First-principles data

Task: estimate the HSE06 hybrid DFT result for Ge_Si in Hf4SiN2 (space group Cmcm, no. 63) (1 in 4).
Answer: electronic DOS in a window of about ±0.4 eV centered on the Fermi energy 0.292 states/eV per atom

Task: estimate the HSE06 hybrid DFT result for Li_Zn in LaPdZn (space group Pnma, no. 62) (1 in 8).
Answer: electronic DOS in a window of about ±0.4 eV centered on the Fermi energy 0.512 states/eV per atom

Task: estimate the DFT (PBEsol) result for RhCoNi2Ag2 (space group P1, no. 1).
Answer: electronic DOS in a window of about ±0.4 eV centered on the Fermi energy 1.186 states/eV per atom, spin polarization ratio near the Fermi energy -52.02 % and maximum spin magnetic moment on a single atom 1.846 μ_B

Q: What does DFT (PBEsol) give for Mg_Bi in mullite-type Bi2Fe4O9 (1 in 4) (remark: not the ground state; doubtful: the moment doesn't fit the electron count, so bands are partly filled on this k-mesh)?
A: The electronic DOS in a window of about ±0.4 eV centered on the Fermi energy is 0.617 states/eV per atom, the spin polarization ratio near the Fermi energy is -45.08 %, the total spin magnetic moment of the cell is 22.64 μ_B and the maximum spin magnetic moment on a single atom is 3.327 μ_B.

Task: estimate the r2SCAN+rVV10 result for Se_S (site 2 of 3) in NbW2S3Te3 (space group Cm, no. 8) (1 in 9).
Answer: electronic DOS in a window of about ±0.4 eV centered on the Fermi energy 0.323 states/eV per atom

Task: estimate the r2SCAN-L result for Zr6PdSn2 (space group P31m, no. 157).
Answer: electronic DOS in a window of about ±0.4 eV centered on the Fermi energy 0.973 states/eV per atom

Q: What does HSE06 hybrid DFT give for neutral Cu_Mg in Mg2Pt5Cu (space group I4/mmm, no. 139) (32-atom cell)?
A: The electronic DOS in a window of about ±0.4 eV centered on the Fermi energy is 0.400 states/eV per atom.

Q: What does r2SCAN meta-GGA give for TaNb11 (space group Immm, no. 71)?
A: The electronic DOS in a window of about ±0.4 eV centered on the Fermi energy is 1.378 states/eV per atom.